Formula; Space group; Case; Method; Vacuum work function [eV]
VCoB₃; No. 63; (151) face, spin-unpolarized; r2SCAN; 4.8
Co₃Ga₂Sn₂; No. 71; (114) face; r2SCAN; 4.5
zincblende GaBi; -; (100) face; r2SCAN+D4; 4.3
MgPt₂Si₂; No. 129; (112) face; r2SCAN; 4.5
Mg₉Si₅; No. 176; (202̄3) face; r2SCAN; 4.0
Pt₂HfSi; No. 62; (101) face; r2SCAN; 3.9
TiSnSb; No. 70; (001) face; r2SCAN; 4.3
RhAg₈; No. 139; (411) face; r2SCAN; 4.3
Ta₂Be; No. 140; (211) face; r2SCAN; 4.5
KAgSe₂; No. 47; (021) face; r2SCAN+rVV10; 4.0
GaTi₃N₂; No. 194; (101̄2) face; r2SCAN; 3.4
Ti₅ON₄; No. 71; (010) face; r2SCAN; 2.6